First-principles data

Within Boltzmann equation in r2SCAN+rVV10, CuMg2AlSe4 (space group I-42m) is found to have a fractional contribution of intermode tunnelling to κ_ph at T = 300 K from the phonon Boltzmann equation in r2SCAN of 2.00 %, a κ_L,max/κ_L,min at 300 K (r2SCAN, BTE) of 1.02, a minimum over directions of the lattice thermal conductivity κ_l at 300 K from r2SCAN Boltzmann transport of 5.84 W/m·K, a ⟨Γ/ω⟩ (phonon BTE, r2SCAN, 300 K) of 1.50 % and an average κ_L at 300 K (BTE, r2SCAN) of 5.93 W/m·K.

Within Boltzmann equation in r2SCAN, Ge3N4 (space group P31c) is found to have a fractional contribution of intermode tunnelling to κ_ph at T = 300 K from the phonon Boltzmann equation in r2SCAN of 0.80 %, a κ_L,max/κ_L,min at 300 K (r2SCAN, BTE) of 1.52, a minimum over directions of the lattice thermal conductivity κ_l at 300 K from r2SCAN Boltzmann transport of 38.85 W/m·K, a ⟨Γ/ω⟩ (phonon BTE, r2SCAN, 300 K) of 0.21 %, an average κ_L at 300 K (BTE, r2SCAN) of 45.58 W/m·K and a mean phonon thermal conductivity κ_ph at 300 K and 20 nm grain size calculated with the r2SCAN functional of 6.55 W/m·K.